γ'-MoC [P63/mmc] (at 8 GPa) was studied in r2SCAN, where its computed band gap equals 0.0 eV. When MoC (phase not stated) at ambient pressure is measured, the band gap is 0 eV (a metal, no gap). Within PBEsol, CoGaGe [P4/nmm] is found to have a density of states within about 0.4 eV of the Fermi level of 0.471 states/eV per atom, a spin polarisation near the Fermi level of 9.13 % and a largest spin moment on one atom of 0.513 μB. NbF2Cl2 [P2/c] (at 4.5 GPa) was studied in r2SCAN+D3(BJ) (remark: without LO-TO splitting), where its highest zone-center phonon equals 539 cm⁻¹. Within r2SCAN, CuBiOTe [P4/nmm] (under uniaxial strain of +0.75% in the [100] direction) (remark: doubtful: the gap is so narrow that the bands may be crossed or inverted) is found to have a computed smallest direct gap of 0.283 eV.